DFT results

compound; space group; system; functional; result
In3AlAs4; P-43m; interstitial N, an ordered alloy; r2SCAN+rVV10; "r_min(N–Al), charge state q = +1 1.78 Å; r_min(N–Al), charge state q = 0 1.80 Å; r_min(N–Al), charge state q = -1 1.77 Å"
aluminum antimonide; -; N atom occupying a Sb lattice site; r2SCAN+rVV10; "r_min(N–Al), charge state q = -2 2.00 Å; N off-site displacement, q = -2 0.05 Å"